Calculated properties

At the r2SCAN+rVV10 level, MoF<sub>6</sub> on F-terminated wurtzite ZnO(10-10), 11.9 F per nm² (coverage 0.75 per nm², intact) (remark: partly dissociated, with a bond stretched by over 18%; the surface is metastable, as it has a lower form; at best metastable, as a reacted form is lower in r2SCAN+rVV10; a bond of the surface opens) shows a sum of the net atomic Bader charges over the adsorbate of -0.85 e and a vacuum energy level shift on adsorption of -0.04 eV.
At the HSE06//r2SCAN+rVV10 level, hydroxylated monoclinic HfO2(-111), with 2.3 terminal OH and 2.3 bridging OH per nm², after adsorbing 0.8 HCl per nm² (1.31 nm² cell) shows a shift of the vacuum level from the unmodified surface, relative to the potential deep in the slab of 0.26 eV.
According to r2SCAN with HSE06 band edges, a substitutional K impurity at the C site (KC) in 4H-silicon carbide in P6<sub>3</sub>mc, hexagonal (on the 2b site with 4 Si neighbours at a mean 1.88 Å, with the pure elements as reservoirs) (remark: a lower state may be missing; not converged with the cell's size; not checked against measurements) has an E<sub>form</sub> (E<sub>F</sub> at midgap) of 11.62 eV and a preferred defect charge q with the electron chemical potential at mid-gap of 1 e.
According to CCSD(T)//PBE0-D3(BJ), the gas-phase reaction SiCl2(PMe3) → SiCl2 + PMe3 (remark: not checked against measurements) has a BDE_298 of 100.0 kJ mol⁻¹.
At the ωB97X-D3(BJ) level, the gas-phase oxidative-addition pathway from RhH(CO)<sub>3</sub> + H<sub>2</sub>O to RhH<sub>2</sub>(OH)(CO)<sub>3</sub> (remark: a species has a lower, rearranged form) shows an O–H distance in the product (broken bond) of 2.53 Å, a Mayer bond index for the cleaved O-H bond in the product of 0.00, a d(Rh–O) of the new bond in the product of 2.02 Å, a MBO of the newly formed Rh–O bond in the product of 0.81, a d(Rh–H) of the new bond in the product of 1.56 Å and a MBO of the newly formed Rh–H bond in the product of 0.87.
At the RPA+rSE@PBEsol//r2SCAN+rVV10 level, InMe3 adsorbed on Si(100)-(2×1), with one H on each dimer atom (coverage 0.85 per nm², intact) (remark: not checked against measurements; at best metastable, as a reacted form is lower in r2SCAN+rVV10) shows an adsorption energy, negative when adsorption is favourable of -0.51 eV.
According to rev-vdW-DF2, the reaction Rh(Me-amd)* → Rh(CH3NC(CH3)NCH2)* + H* on Al/Rh-terminated RhAl(110) (Me-amd: N,N'-dimethylacetamidinate) (remark: the barrier may be too low, as DFT didn't follow the whole path) has a r(C···H) of the scissile bond in the transition structure of 1.88 Å, a rigid-slab imaginary frequency at the first-order saddle point, given as a positive number of 252 cm-1, a net adsorbate charge at the transition state from Bader analysis of -0.78 e and a zero-point energy correction to the forward activation energy of -0.18 eV.
At the ωB97M-V//ωB97X-D3(BJ) level, the gas-phase dissociation Ru(CO)3(NMe3)⁺ → Ru(CO)3 + NMe3⁺ (remark: not checked against measurements) shows a ΔE of dissociation at 0 K of 2.92 eV.
According to r2SCAN, an O atom (bonded to 1 In, 2 Ga and 1 Zn; 3.17 Å from the defect) at an O vacancy (charge 0; the missing O was bonded to 1 Ga and 3 Zn; nearest metals Zn at 1.5 Å, Zn at 1.6 Å, Zn at 1.6 Å, Ga at 2.7 Å and In at 3.5 Å) in amorphous In-Ga-Zn oxide (In:Ga:Zn = 1:2:1) (remark: not checked against measurements; a learned potential made the glass; with the core hole its sign may differ) has an O 1s binding energy shift in the initial-state approximation, relative to the O mean in the pristine film of -0.07 eV and a defect-induced initial-state shift in the O 1s binding energy of the same atom of -0.19 eV.
At the ωB97M-V//ωB97X-D3(BJ) level, gaseous SiMe2(NC4H8) (name: dimethyl(pyrrolidino)silicon) shows an E(cation, optimized) − E(cation, neutral geometry) of -1.15 eV and an anion energy change on optimisation from the neutral molecule's geometry of -0.58 eV.
At the rev-vdW-DF2//r2SCAN+rVV10 level, the reaction O-H* + WF6 → O-WF5* + HF at a full inhibitor layer of aniline (bound by aniline + OH* → C6H6N* + H2O; 4.5 per nm²) on amorphous Al2O3 with 7.2 OH per nm² (1.11 nm² cell) (remark: not checked against measurements; a higher saddle may lie on the way; an unconfirmed saddle; one patch of a glass that a learned potential made; the slab has a lower form) shows a ΔE<sub>TS</sub> (vs. separated reactants) of 2.47 eV, a surface reaction barrier starting from the adsorbed state of 2.73 eV and a ΔE<sub>TS</sub>, inhibited minus uninhibited surface, each at its best site of 2.94 eV.
According to rev-vdW-DF2//r2SCAN+rVV10, the reaction Hf(NEtMe)4 → Hf(NEtMe)3* + NEtMe* (Hf(NEtMe)4 = tetrakis(ethylmethylamido)hafnium) at a full inhibitor layer of acetylacetone (enol) (bound by Hacac → C5H7O2* + ½ H2; 2.7 per nm²), less one molecule per cell, on Cu (111), bare (1.48 nm² cell) (remark: not checked against measurements; the inhibitors move aside, over an unknown barrier) has a final-state energy with products adsorbed, relative to reactants at infinite separation of 0.68 eV.